[r²SCAN] intermetallic Ti₆CuGa in P6̄m2: average volume per atom = 16.0 Å^3/atom
[r2SCAN+rVV10] barium calcium silicide (BaCaSi) in P4/nmm: average volume per atom = 33.3 Å^3/atom